Calculated properties

Calculations on an In atom (bonded to 6 O; 3.56 Å from the defect) at an O vacancy (charge 0; the missing O was bonded to 1 In, 1 Ga and 2 Zn; nearest metals Zn at 1.6 Å, Ga at 1.8 Å, Zn at 1.8 Å, In at 2.9 Å and Zn at 3.4 Å) in amorphous In-Ga-Zn oxide (In:Ga:Zn = 2:1:2) with LAK on r2SCAN geometries (remark: such values missed their lab check, which had only other elements; a learned potential made the glass) yield a quadrupole coupling C_Q of ¹¹⁵In of 163 MHz.
Calculations on the reaction HfI4 → HfI3* + I* at a full inhibitor layer of acetic acid (bound by AcOH → C2H3O2* + ½ H2; 7.6 per nm²), less one molecule per cell, on clean (0001) facet of Ru (1.57 nm² cell, gas at 10 Pa) with transition-state theory on optB88-vdW//r2SCAN+rVV10 (remark: not checked against measurements; from a constrained structure, not a true saddle; the top may be a constrained point on the way into the layer; with estimated vibrations) yield a log10 of the net rate per site in s⁻¹, ignoring competing reactions (150 °C) of -4.0, a log10 of the net rate per site in s⁻¹, ignoring competing reactions (250 °C) of -3.4 and a log10 of the net rate per site in s⁻¹, ignoring competing reactions (350 °C) of -2.9.
With r2SCAN+rVV10, we obtain for the etch reaction LaF3(s) + H2O(g) → LaF2(OH)(g) + HF(g) of bulk LaF3 crystal (space group P-3c1) an overall reaction energy per atom removed of 5.28 eV.
Calculations on the surface reaction MoBr2_ads + H_ads → MoBr_ads + HBr_ads on Si-terminated Mo3Si(110) with optB88-vdW//rev-vdW-DF2 (remark: this method puts whole depositions too far uphill) yield a reaction energy (each species adsorbed separately) of 1.25 eV.
With HSE06, we obtain for N replacing O (N_{O}) in beta-gallium sesquioxide (space group C2/m) (on the O site with 3 Ga neighbours at a mean 1.91 Å, net spin 1 μB at charge +4 and 0 μB at charge +3) (remark: it has rearranged away from the named sites; the same atoms are lower as another defect; one charge is never the lowest (negative U); the spin is unsure; such energies were too low in their lab check) a vertical emission energy if radiative (electron capture at charge +4) of 1.44 eV.
With r2SCAN+rVV10, we obtain for an O atom (bonded to C; one of 4 alike) of intact adsorbed Cr(CO)6 on bare NiAl(110) (coverage 1.08 per nm²) (remark: at best metastable, as a reacted form is lower) a bond length O-C of 1.14 Å and a height above the adsorbate-free surface's top heavy atom of 4.7 Å.
With RPBE//rev-vdW-DF2, we obtain for the H-transfer step from adsorbed CH3C(CH2)OH to the Mo(110) surface, CH3C(CH2)OH* → CH3C(CH)OH* + H* (remark: not checked against measurements) a reaction energy (each species adsorbed separately) of -0.54 eV.
With HSE06, we obtain for Sr2Pb3 (space group P4/mbm) (r2SCAN structure) a product ρλ of resistivity and mean free path (constant mean free path, along a) of 21.1 ×10⁻¹⁶ Ω m², a product ρλ of resistivity and mean free path (constant mean free path, along c) of 22.9 ×10⁻¹⁶ Ω m² and a product ρλ of resistivity and mean free path (constant mean free path, from the conductivity's mean over directions) of 21.6 ×10⁻¹⁶ Ω m².